| Formula | System | Method | Remark | Electron barrier height for polarization directed away from the interface [eV] | Electron barrier Φ_e at the interface with positive bound polarization charge [eV] | Hole Schottky barrier height with polarization pointing away from the interface [eV] | Hole barrier height for polarization directed toward the interface [eV] |
|---|---|---|---|---|---|---|---|
| shorted metal-ferroelectric-metal structure of Pca2_1 Hf0.5Zr0.5O2(001) with O-terminated RuO2(100) as top and bottom electrodes | 8 cation planes thick, ordered alloy, rutile RuO2 strained to fit the film, abrupt single-domain model, polarization counted from cubic fluorite, with 1 O removed for each outermost cation at its top interface, polarized away from the top interface | PBEsol with a finer k-mesh on r2SCAN+rVV10 geometries | the same calculation in HSE06 missed its lab check; an electrode reconstructed; sensitive to spin | 1.89 | 1.49 | 2.14 | 2.54 |